Simulation summary

compound, space group, case, functional, remark, result, lab value
fluorinated monoclinic ZrO2(-111) surface at a F coverage of 18.0 nm⁻², -, "ligand transfer F* + Hhfac → hfac* + HF, which hands hfac to a top Zr atom (originally bonded to 5 F and 3 O), 1.33 nm² surface cell", ωB97M-V//r2SCAN+rVV10, "r2SCAN+rVV10 missed its lab check on barriers; a lower path may exist; the starting site has a lower form; the surface is metastable, as it has a lower form", "activation energy Ea, referenced to the adsorbed state 1.12 eV; ΔETS (relative to the separated reactants) 0.36 eV; reverse reaction barrier with the products still adsorbed 0.07 eV", -
amorphous SiO2 with 4.1 OH per nm², -, "C atom (in a molecule with no bond to the surface; bonded to 2 H, N and C; one of 4 alike) of intact adsorbed Zr(NEtMe)4, coverage 0.69 per nm²", r2SCAN ΔSCF on r2SCAN+rVV10 geometries, "not checked against measurements; one small patch, and a learned potential made the glass; the surface is metastable, as it has a lower form; at best metastable, as a reacted form is lower", "core-level C 1s binding-energy shift (relative to C bonded to 2 H, N and C in gaseous Zr(NEtMe)4) 0.14 eV; initial-state part of the C 1s shift (relative to C bonded to 2 H, N and C in gaseous Zr(NEtMe)4) 0.89 eV; final-state (screening) part of the C 1s shift (relative to C bonded to 2 H, N and C in gaseous Zr(NEtMe)4) -0.75 eV", -
monoclinic vanadium chloride VCl2, No. 12, -, rev-vdW-DF2, not checked against measurements; open d shells are described poorly without a U, ΔEf -1.34 eV atom⁻¹, VCl2 (P-3m1): formation enthalpy -452 kJ/mol (298 K)
Ru(0001) surface with an ethylcyclopentadienyl adlayer, -, surface cell area 1.59 nm², rev-vdW-DF2, -, "Φ(θ = 2.5 nm⁻²) 3.60 eV; mean net charge per adsorbate from Bader analysis, coverage 2.5 per nm² -0.48 e; Φ(θ = 3.1 nm⁻²) 3.59 eV; mean net charge per adsorbate from Bader analysis, coverage 3.1 per nm² -0.46 e; Φ(θ = 4.4 nm⁻²) 3.75 eV; mean net charge per adsorbate from Bader analysis, coverage 4.4 per nm² -0.40 e", -
cubic Al, No. 225, "(465) slab, stepped surface with (111) terraces, unreconstructed", r2SCAN+rVV10 on rescaled PBEsol geometries, not checked against measurements, work function φ 4.21 eV, "Al (α-Al, fcc, Fm-3m): work function 4.28 eV"
non-crystalline Ga-Zn oxide of metal composition Ga:Zn = 1:5, -, "O atom (bonded to 4 Zn; 3.01 Å from the defect) at an O vacancy holding one H (charge +1; as H on metal; the missing O was bonded to 2 Ga and 1 Zn; nearest metals Ga at 1.7 Å, Zn at 1.8 Å, Ga at 3.0 Å, Zn at 3.5 Å and Zn at 3.5 Å)", LAK on r2SCAN geometries, such values missed their lab check; a learned potential made the glass; includes a lasting rearrangement of the glass, ¹⁷O quadrupolar coupling constant C_Q -1.54 MHz, -
adsorbed CH3 on the (110) surface of molybdenum, -, surface cell area 1.12 nm², rev-vdW-DF2, "at best metastable in rev-vdW-DF2; a forced packing, past saturation", "Φ(θ = 12.5 nm⁻²) 3.81 eV; mean net charge per adsorbate from Bader analysis, coverage 12.5 per nm² -0.46 e", -
tetragonal intermetallic TiAl3, No. 139, "Cu diffusing by the vacancy mechanism, substituting for Al, as a complex with a vacant Al site", RPBE on r2SCAN geometries, not checked against measurements; the host rearranges differently round the pair and the lone vacancy, "Eb(solute–vacancy), with Eb > 0 for attraction 0.19 eV", -
tetragonal intermetallic ZrAl3, No. 139, "(001) slab, outer planes as cut: Al2/Al/Zr/Al2 at depths of 0.0/2.2/2.3/4.3 Å, axes: 4.0 × 4.0 × 17.3 Å", RPBE//rev-vdW-DF2, not checked against measurements, surface energy per unit area (at mid-range chemical potentials) 1.36 J m⁻², -
a-InGaZnO4 cooled at a rate of 3 × 10¹² K/s, -, "Ga atom (bonded to 5 O; 3.84 Å from the defect) at an O vacancy holding one H (charge +1; as H on metal; the missing O was bonded to 1 In, 1 Ga and 2 Zn; nearest metals Zn at 1.8 Å, In at 2.2 Å, Zn at 2.3 Å, Zn at 3.0 Å and Ga at 3.1 Å)", HSE06 on r2SCAN geometries, such values missed their lab check; a learned potential made the glass, ⁷¹Ga NMR quadrupolar coupling parameter C_Q -11.4 MHz, -
rhodium interstitial in amorphous Ta50Si20N30, -, "initially placed in the largest voids and relaxed, averaged over sites", PBEsol on r2SCAN geometries, the same calculation in r2SCAN missed its lab check; a learned potential made the glass; the glass settled further at some sites; single hops understate the barrier to diffusion, minimum migration energy for one hop 1.30 eV; E_sol at the TS of the minimum-barrier hop (vs. bulk Rh) 0.63 eV, -
Al(CH3CH(CH2)CH3)2Cl* on CoAl(110) with mixed Al/Co termination, -, -, rev-vdW-DF2, "this method missed its lab check on binding energies; some starts fell apart, so it may be short-lived", "harmonic-oscillator adsorption free energy at 10 Pa, 200 °C -0.67 eV; harmonic-oscillator adsorption free energy at 10 Pa, 300 °C -0.38 eV; harmonic-oscillator adsorption free energy at 10 Pa, 400 °C -0.08 eV", -
indium arsenide InAs, -, Mo substituting for In (Mo_{In}), r2SCAN+rVV10 with HSE06 band edges, a further charge may be stable; this method missed its lab check, highest stable charge state 1 e; lowest stable net charge 0.00 e, -
non-crystalline In-Zn oxide of metal composition In:Zn = 1:2, -, "O atom (bonded to 4 Zn at 1.95 to 2.03 Å), quenched, defect-free, sample ID 2", LAK on r2SCAN geometries, such values missed their lab check; a learned potential made the glass, ¹⁷O quadrupolar coupling constant C_Q 2.31 MHz, -
individual Rh ad-atom on Rh(111) whose topmost layer has one in four atoms replaced by Si, -, -, DFT (PBEsol), the same calculation in r2SCAN+rVV10 missed its lab check on metal adatoms; the added element's arrangement is assumed, "adatom adsorption energy E_ads (gas-phase atom as zero, negative if bound) -5.735 eV", -
"bare NiSi(010), in the setting Pnma, whose b is the shortest axis", -, "surface Ni atom (bonded to H and 4 Si, and to B of the adsorbate; 0.2 Å above the adsorbate-free surface's top heavy atom) beside reacted B2H6 (split into B2H5 (on Ni and Si) and H (on Si)), coverage 0.89 per nm²", PBEsol ΔSCF on r2SCAN+rVV10 geometries, "its lab check passed, but had no case like this; the thin slab distorts; the surface is metastable, as it has a lower form; other products may be lower", Ni 2p3/2 core-level shift with respect to the substrate line -0.62 eV, -